Within PBEsol, the Ca3PdZn8(100) surface (C2/m, No. 12) (film 13.1 angstroms in thickness) is found to have an average DOS within approximately ±0.2 eV of the Fermi level of 0.431 states/eV per atom.
Within PBEsol, BaCuO4 (P-1, No. 2) (remark: doubtful) is found to have a mh* (harmonic average over directions) of 2.696 m₀.
Within r2SCAN, a Zr atom occupying a W lattice site (Zr_W) in δ-WN (1-in-18 replacement) is found to have an energy of substitution of -3.74 eV.
Within HSE06, a (110) film of MgCu5 (roughly 10 Å in thickness, corresponding to a {311} face of the cubic parent) is found to have an average DOS within approximately ±0.2 eV of the Fermi level of 0.261 states/eV per atom.